Formula & Case & Method & Remark & Core-level Cu 2p3/2 binding energy (from the Fermi level, calibrated to one measured line) [eV] & Core-level Cu 2p3/2 binding-energy shift (relative to the substrate's own line) [eV] \\
\hline
clean Cu(111) & surface Cu atom (bonded to 9 Cu, and to Mo of the adsorbate; 0.1 Å below the adsorbate-free surface's top heavy atom; one of 2 alike) beside the adsorbed product of the step MoCl3* → MoCl2* + Cl* (earlier: MoCl5 dissociates at its bond to Cl, then the fragment gives Cl to the face), at a coverage of 1.14/nm² & PBEsol ΔSCF on r2SCAN+rVV10 geometries & its lab check passed, but had no case like this; the product may have lower forms & 932.84 & 0.03 \\